Simulation summary

r2SCAN+rVV10 gives rhombohedral Sn3Sb4 (space group R-3m, rhombohedral) a ΔH_f of 0.01 eV/atom.

HSE06 gives tetragonal Ti15AlO32 (space group I-4m2, tetragonal) a ΔH_f of -3.13 eV/atom.

r2SCAN gives Fe7Pt24 (space group Pm-3m) a ΔH_f of -0.26 eV/atom.

r2SCAN+rVV10 predicts that monoclinic Ga6IrLi2As7 (space group C2, monoclinic) has a ΔH_f of -0.33 eV/atom.

r2SCAN predicts that tetragonal Al3InN4 (space group I-42m, tetragonal) has a ΔH_f of -1.20 eV/atom.

r2SCAN+rVV10 gives orthorhombic CuKRbP (space group Pbcm, orthorhombic) a ΔH_f of -0.41 eV/atom.

r2SCAN predicts that vaterite-type erbium borate (space group C2/c, monoclinic) has a ΔH_f of -3.40 eV/atom.

r2SCAN predicts that hexagonal ReV2N3 (space group P-6m2, hexagonal) has a ΔH_f of -0.71 eV/atom.

r2SCAN+U gives rhombohedral Al2NiSiO6 (space group R3, rhombohedral) a ΔH_f of -2.81 eV/atom.

r2SCAN+rVV10 gives tetragonal Ga4PtCsGe2 (space group P4/mmm, tetragonal) a ΔH_f of -0.31 eV/atom.

r2SCAN+rVV10 predicts that BaC2S2O6F6 (space group C2/c) has a ΔH_f of -1.90 eV/atom.

r2SCAN gives orthorhombic germanium disulphide (space group Ibam, orthorhombic) a ΔH_f of -0.37 eV/atom. Experimentally, GeS2 (phase not stated) has a formation enthalpy of -125.4 kJ/mol (298 K).